Calculations on a neutral interstitial B atom in Be17Ta2 (space group R-3m, no. 166) (38-atom cell, Be-rich growth conditions) with DFT-PBEsol yield an E_form of 1.75 eV.

Calculations on a neutral Te monovacancy (site 2 of 2) in La8GeTe4S3 (space group R-3m, no. 166) (32-atom supercell, referenced to the pure elements) with PET-OMat-S (machine-learned potential) yield an E_form of 3.88 eV.

Calculations on a neutral Sc-on-Zr antisite in Sc2ZrPd (space group P4/mmm) (32-atom cell, from the pure elements) with PET-OMAD-S (machine-learned potential) yield an E_form of 0.08 eV.

With DFT (LDA), we obtain for a neutral O interstitial in Mg2YPd3 (space group P4/mmm) (24-atom cell, from the pure elements) (remark: doubtful: it includes the strain energy of another functional's geometry) an E_form of -4.93 eV.